According to HSE06 hybrid DFT, La_Zr–F_O in zircon-type ZrSiO₄ (charge -1, spin 1/2, about Cs symmetry, nucleus: La with 7 O at 2.31 to 2.48 Å and 1 F at 2.54 Å, part of the defect, 3.78 Å from the atom with the most spin) (remark: hardly checked against measurements for such a metal; this charge is never the stable one; the isotropic part lacks core polarization) has a smallest-magnitude principal value of the HFC tensor A(¹³⁹La) of 0.17 MHz, an intermediate-magnitude principal value of the ¹³⁹La hyperfine tensor of -0.52 MHz and a ¹³⁹La A-tensor principal component (largest in magnitude) of -0.65 MHz.